Calculated properties

| formula | space group | system | method | remark | computed band gap [eV] | experimental value |
|---|---|---|---|---|---|---|
| ZrSn2Se6 | C2/m | on the lattice of ZrSn2S6 | HSE06+D3(BJ) | doubtful | 0.20 | - |
| Al$_{2}$O$_{3}$ | C2/m | - | PBEsol | - | 4.54 | Al2O3 (phase not stated): band gap = 8.8 eV |
| RbLiSnCl$_{6}$ | P312 | - | r2SCAN | - | 3.56 | - |
| InGa$_{2}$B$_{2}$As$_{5}$ | R3m | at a pressure of 3 GPa | HISS+SOC | - | 0.50 | - |
| Hf$_{4}$Au$_{4}$InGa$_{3}$ | P$\bar{4}$3m | at a pressure of 4 GPa | HSE06 | - | 0.77 | - |
| CuZnGaSe$_{3}$ | Cm | - | r2SCAN | - | 0.44 | - |
| WMnFeAl | F-43m | +2% biaxial strain in the (001) plane | BEEF-vdW | - | 0.00 | - |
| Ti4NiZn | P4/mmm | - | LDA | - | 0.00 | - |
| BaCaAg2As2 | P-3m1 | +2% biaxial strain in the (11-20) plane | r2SCAN | doubtful: the gap is so narrow that the bands may be crossed or inverted | 0.07 | - |
| MoN | P6$_{3}$/mmc | at a pressure of 1.5 GPa | HSE06 | - | 0.00 | MoN (hexagonal, ordered, P63mc) at ambient pressure: band gap = 0 eV (a metal, no gap) |
| Pd$_{6}$Ge$_{2}$S | P$\bar{6}$2m | - | MS-PBEl | - | 0.00 | - |
| Rh$_{2}$Al$_{3}$ | P$\bar{3}$m1 | in the Pt$_{2}$Al$_{3}$ lattice | HSE06 | - | 0.00 | - |
| NiAs-type MgTe | - | - | BEEF-vdW | - | 0.90 | MgTe (phase not stated): band gap = 3.5 eV (approximate) |
| Mg$_{4}$TeO$_{3}$ | P6$_{3}$mc | - | r2SCAN | - | 3.03 | - |
| Sc$_{3}$In$_{2}$YN$_{6}$ | Amm2 | - | BEEF-vdW | - | 0.71 | - |
| SrO$_{2}$ | P4$_{2}$/mnm | - | HSE06 | - | 5.19 | - |
| KHBr$_{2}$ | R$\bar{3}$m | - | LDA | - | 4.26 | - |
| CClF3 | Cmc21 | at 4 GPa | BLYP+D3(BJ) | - | 6.06 | - |
| MnCuPtAu | Pmmm | - | AM05 | - | 0.00 | - |
| Hf$_{3}$Ir$_{6}$Zn$_{2}$Ga | Immm | - | HSEsol | - | 0.00 | - |
| Li$_{4}$CaAs$_{2}$ | R$\bar{3}$m | - | HSE06 | - | 1.56 | - |
| ordered AlP$_{0.8}$As$_{0.2}$ | I$\bar{4}$m2 | at a pressure of 2 GPa | DD-RSH-CAM | - | 2.35 | - |
| HfTiO4 | I41md | +3.6% uniaxial strain along [001] | LMBJ | - | 3.48 | HfTiO4 (orthorhombic, Pbcn): optical gap = 3.42 eV (film, annealed, indirect allowed transition, XPS Hf:Ti 0.38:0.62, optical absorption) |
| CaLa$_{2}$ZrO$_{6}$ | R3 | - | HSE06 | - | 5.97 | - |
| In$_{2}$Ga$_{2}$S$_{5}$Se | C2 | -4.5% [100] uniaxial strain | LDA | - | 0.00 | - |
| SrCaSn$_{2}$S$_{4}$ | P2/m | - | DD-PBE0 | - | 1.86 | - |
| MgRhCuGa | F$\bar{4}$3m | in the MgRhPdGa lattice | r²SCAN+SOC | - | 0.00 | - |
| Cd$_{3}$MgS$_{2}$Se$_{2}$ | R3m | - | LDA | - | 0.83 | - |
| MoRuAl | I4mm | - | r2SCAN | - | 0.00 | - |
| Mg$_{2}$Hg$_{4}$Se$_{5}$Te | P3m1 | - | HISS | - | 0.39 | - |
| Ba$_{2}$MgZnGe$_{2}$ | P$\bar{4}$m2 | - | SG4 | - | 0.00 | - |
| SrCaAl$_{2}$Si$_{2}$O$_{8}$F$_{2}$ | C2 | - | PBE0 | - | 7.89 | - |